r²SCAN gives SrAcAl3O7 (Cmm2) an average Sr Bader charge of 1.65 e, an average Al Bader charge of 2.55 e, an average Ac Bader charge of 2.34 e and an average O Bader charge of -1.66 e.
r²SCAN predicts that KCuTiTeSeS (P21/m) has an average K Bader charge of 0.81 e, an average Cu Bader charge of 0.31 e, an average Ti Bader charge of 1.72 e, an average Te Bader charge of -0.79 e, an average Se Bader charge of -0.92 e and an average S Bader charge of -1.14 e.
r²SCAN predicts that Rb2SrV4O12 (P4/nbm) has an average Rb Bader charge of 0.90 e, an average Sr Bader charge of 1.71 e, an average V Bader charge of 2.26 e and an average O Bader charge of -1.05 e.
r²SCAN predicts that Li2AgPb intermetallic (F-43m) has an average Li Bader charge of 0.86 e, an average Ag Bader charge of -0.79 e and an average Pb Bader charge of -0.93 e.
r²SCAN gives calcium rhodium palladium arsenide (Ca2RhPd3As4) (P-4m2) an average Ca Bader charge of 1.46 e, an average Rh Bader charge of -0.36 e, an average Pd Bader charge of -0.45 e and an average As Bader charge of -0.30 e.
r²SCAN gives Nb3Pd intermetallic (Cmmm) an average Nb Bader charge of 0.27 e and an average Pd Bader charge of -0.80 e.
r²SCAN gives TbMg2 Laves phase an average Tb Bader charge of 0.86 e.
r2SCAN+rVV10 predicts that Ba2SrPd intermetallic (Immm) has an average Ba Bader charge of 0.77 e, an average Sr Bader charge of 0.45 e and an average Pd Bader charge of -1.99 e.